Calculated properties

[GW (G0W0 from PBEsol)] orthorhombic Al5PAsSb3 (space group Imm2), 2 GPa: calculated E_g^dir = 1.518 eV
[DFT-r2SCAN] Na2MgGeTe4 (space group I-42m): ΔE_f = -0.73 eV/atom
[AM05] rhombohedral Pb3GeO6 (space group R-3) (remark: without LO-TO splitting): ω_max(Γ) = 604 cm⁻¹
[PET-MAD-S 1.6 (machine-learned potential)] rhombohedral ScZrN2 (space group R-3m): ΔE_f = -2.14 eV/atom
[DFT-r2SCAN] triclinic CsGeSeS2 (space group P1) (remark: doubtful): harmonic average of the effective mass of holes over crystal directions = 2.305 m_0
[r2SCAN+D3(BJ)-ATM] cubic Ca3GeO5 (space group P-43m) (remark: without LO-TO splitting): ω_max(Γ) = 795 cm⁻¹
[DFT-HSE06] monoclinic CaCO3 (space group C2/m): average distance from the Ca site to the atoms in its nearest-neighbour shell = 2.667 Å
[B1WC] tetragonal Li2CdI4 (space group P-42m), biaxial ε_∥ = +1.2%, (001) plane: calculated E_g^dir = 3.577 eV